Simulation summary

| Formula | Symmetry | System | measured | Theory | Result |
|---|---|---|---|---|---|
| AlBNAs | #187 | - | - | PBE+D3(BJ) | cell length a 3.257 Å; length of lattice vector c 6.483 Å; mass per unit volume 3.532 g/cm³; mean nearest-neighbour distance 1.881 Å |
| In3GaN4 | Pm | -2% biaxial strain in the (001) plane | - | PBE | cell length a 5.549 Å; lattice parameter b 3.416 Å; length of lattice vector c 6.168 Å; mass per unit volume 6.680 g/cm³; mean nearest-neighbour distance 2.062 Å; smallest first-neighbour distance of gallium 1.952 Å |
| Ta$_2$W$_3$Ge$_5$Si$_5$ | #8 | -1.2% [010] uniaxial strain | - | PBEsol | cell length a 8.119 Å; lattice parameter b 4.589 Å; length of lattice vector c 12.27 Å; mass per unit volume 10.90 g/cm³; mean nearest-neighbour distance 2.638 Å; smallest first-neighbour distance of tantalum 2.645 Å |
| ordered SnSe$_{1.5}$S$_{0.5}$ | - | 2D slab | - | PBE | cell length a 7.638 Å; mean nearest-neighbour distance 2.684 Å; z$_{max}$ − z$_{min}$ of the atomic positions 3.221 Å |
| YMn6NiO12 | C2/m | - | - | PBE+U | cell length a 10.55 Å; lattice parameter b 7.525 Å; length of lattice vector c 7.329 Å; β angle of the conventional unit cell 133.8 ° |
| Ta2O5 | Cmmm | -1.6% uniaxial strain along [001] | unstrained Ta2O5 (phase not stated): density = 8.2 g/cm³ (printed as specific gravity) | PBE | cell length a 3.879 Å; lattice parameter b 13.15 Å; length of lattice vector c 3.829 Å; mass per unit volume 7.513 g/cm³; mean nearest-neighbour distance 1.941 Å; smallest first-neighbour distance of oxygen 1.915 Å |
| CdHgPBr | #25 | +0.5% [010] uniaxial strain | - | PBEsol | cell length a 4.434 Å; lattice parameter b 4.477 Å; length of lattice vector c 5.886 Å; mass per unit volume 6.025 g/cm³; mean nearest-neighbour distance 2.535 Å; smallest first-neighbour distance of bromine 2.787 Å |
| AsNbO$_4$ | #31 | -1.2% [001] uniaxial strain | - | PBE+D3(BJ) | cell length a 3.936 Å; lattice parameter b 7.267 Å; length of lattice vector c 6.162 Å; mass per unit volume 4.368 g/cm³; mean nearest-neighbour distance 1.852 Å; smallest first-neighbour distance of oxygen 1.759 Å |
| GeSc2Se2Te2 | Imm2 | -1% uniaxial strain along [001] | - | PBE | cell length a 5.666 Å; lattice parameter b 5.816 Å; length of lattice vector c 11.27 Å; mass per unit volume 5.149 g/cm³; mean nearest-neighbour distance 2.712 Å; smallest first-neighbour distance of tellurium 2.840 Å |
| Ag$_7$Cd intermetallic | #65 | - | - | PBEsol | cell length a 5.746 Å; lattice parameter b 8.199 Å; length of lattice vector c 5.766 Å; mass per unit volume 10.61 g/cm³; mean nearest-neighbour distance 2.865 Å; smallest first-neighbour distance of silver 2.858 Å |
| La2SnN2S2 | P-6m2 | - | - | r2SCAN | cell length a 3.707 Å; length of lattice vector c 12.08 Å; mass per unit volume 5.646 g/cm³; mean nearest-neighbour distance 2.509 Å; smallest first-neighbour distance of tin 2.140 Å; maximum first-shell bond length around tin 2.140 Å |
| W$_2$Co$_2$CS | #31 | +3% [010] uniaxial strain | - | PBE | cell length a 3.819 Å; lattice parameter b 5.397 Å; length of lattice vector c 6.650 Å; mass per unit volume 12.83 g/cm³; mean nearest-neighbour distance 2.060 Å; smallest first-neighbour distance of cobalt 1.954 Å |